First-principles data

Crystal & Space group & Functional & Result \\
\hline
BaPdO2 & Cmcm & DFT (r2SCAN) & hole mass (along c) 0.37 m_e; hole mass (along a) 16 m_e \\
RbLiZrF6 & P-31c & DFT (r2SCAN) & hole mass (in the ab plane) 25 m_e; hole mass (along c) 18 m_e \\